First-principles data

| Formula | Symmetry | System | Theory | Remark | Result | measured |
|---|---|---|---|---|---|---|
| LaPd3Au2 | P6/mmm | - | r2SCAN meta-GGA | - | electric field gradient Vzz at Au -30.3 ×10²¹ V/m²; electric field gradient asymmetry η at the gold nucleus 0.00; magnitude of CQ(Au) 401 MHz; maximum gold nuclear quadrupole resonance (NQR) frequency 201 MHz | - |
| hexagonal LiAcCrH6 | P-6m2 | - | r²SCAN + SOC | - | μ_orb of Cr (spins ∥ c) -0.010 μ_B | - |
| interface between a-Ti0.9Ta0.1O2.05 and InAlAs2 | - | - | r²SCAN with hybrid band edges | a learned potential made the glass; this method failed its lab check | CBO (insulator relative to the semiconductor) 0.412 eV | - |
| Ir2ZrGa | I4/mmm | 193Ir Mössbauer spectrum | r2SCAN meta-GGA | - | electric quadrupole splitting at the iridium nucleus 2.03 mm/s; electric field gradient Vzz at Ir 13.1 ×10²¹ V/m²; electric field gradient asymmetry η at the iridium nucleus 0.00 | - |
| Mo3Ir deposited on a-SiO2 | - | - | r2SCAN meta-GGA | a learned potential made the glass | unrelaxed work of separation 1.544 J/m2 | - |
| Sm2Ti2O5S2 | I4/mmm | on the r2SCAN structure | G0W0 and the Wannier-Mott model, for the lowest exciton, which may be dark or indirect | with the binding by the Wannier–Mott model; 4f levels left out | calculated Eg,opt 2.24 eV | band gap 2.13 eV |
| cubic MgTaNiIr | F-43m | Ir-193 Moessbauer spectrometry | r2SCAN meta-GGA | - | electric quadrupole splitting at the iridium nucleus 0.16 mm/s; electric field gradient Vzz at Ir 1.05 ×10²¹ V/m²; electric field gradient asymmetry η at the iridium nucleus 0.00 | - |
| tetragonal BaAg3Au | I4mm | Au-197 Moessbauer spectrometry | r2SCAN meta-GGA | - | electric quadrupole splitting at the gold nucleus -2.42 mm/s; electric field gradient Vzz at Au -22.8 ×10²¹ V/m²; electric field gradient asymmetry η at the gold nucleus 0.00 | - |
| monoclinic Mg(ClO4)2 | P21/c | - | r2SCAN meta-GGA | - | Mg RMS displacement per axis at 298 K 0.100 angstrom; Cl RMS displacement per axis at 298 K 0.099 angstrom; O RMS displacement per axis at 298 K 0.136 angstrom | - |
| I41/amd molybdenum monoboride (001) on P-62m Pd2Ge(10-10) | - | - | r²SCAN+rVV10 | - | work of interfacial separation 3.16 J/m2; shortest nearest-neighbor distance across the interface 2.07 angstrom; contact potential -0.06 eV | - |
| orthorhombic CsFeCl4 | Pnma | - | r²SCAN + SOC | - | MCA energy 0.029 meV per magnetic atom | - |
| AlGaN2(000-1)–holmium interface | - | - | r2SCAN meta-GGA | - | areal energy density of the interface -2.34 J/m2 | - |
| tetragonal NiPd9Pt2 | P4/mmm | - | r²SCAN + SOC | - | MAE/V 0.80 MJ/m³; MCA energy 0.88 meV per magnetic atom; anisotropy field Ba 5.9 T; magnetic hardness parameter 2.92; upper bound on (BH)_max 23 kJ/m³ | - |
| tetragonal Ba3CoO5 | I4/mcm | - | r²SCAN + SOC | - | μ_orb of Co (spins ∥ c) 0.042 μ_B; mL(Co) with spins along the a direction 0.037 μ_B | - |
| a-Mo46Al20B34 | - | - | r2SCAN meta-GGA | a learned potential made the glass | Young's modulus (Y) 197.277 GPa | - |
| hexagonal Na2LaCeSn2 | P-6m2 | - | r2SCAN meta-GGA | - | Drude plasma frequency 1.53 eV; √⟨v_F²⟩ 4.90 ×10⁵ m/s; λ × ρ0 106 ×10⁻¹⁶ Ω m²; ωp,min 1.04 eV; max. plasma freq. 2.20 eV; electrical resistivity times electron mean free path (ρ·λ) for transport along the best axis 56.8 ×10⁻¹⁶ Ω m² | - |